Formula; Case; Functional; Remark; Gibbs free energy of activation ΔG‡ at 25 °C for the greatest climb from the reactants or any previously reached minimum [kJ mol⁻¹]; log10(k_Eyring/s⁻¹) per bond at 25 °C in pure water
hydrolysis of the Si–N bond in the silicon nitride cluster model Si(OH)3-NHSiH3 by water in aqueous solution; 1 M etchant, no further explicit water, direct path not via an adduct; ωB97M-V/SMD//B3LYP-D4; "this method missed its lab check; ωB97M-V's Si-N barriers are far below those from measured etch rates"; 123.5; -8.8